First-principles data

formula	symmetry	case	functional	remark	¹⁷O quadrupole coupling constant [MHz]
quartz (silicon dioxide)	P3₂21	N substitutional on O paired with interstitial Cu (N_O–Cuᵢ), charge +1, spin 1/2, about C1 symmetry, nucleus: O with 2 Si at 1.64 to 1.67 Å and 1 Cu at 2.20 Å, 2.2 Å from the atom with the most spin	PBEsol on HSE06 geometries	the sign means little, as η is near 1	-4.43
alpha-aluminium oxide	R3̄c	C substitutional on Al paired with an Al vacancy (CAl–VAl), charge 0, spin 1, about C1 symmetry, nucleus: O with 4 Al at 1.85 to 2.07 Å, 2.45 Å from the atom with the most spin	PBEsol on HSE06 geometries	the ground state is unsure; the sign means little, as η is near 1	0.60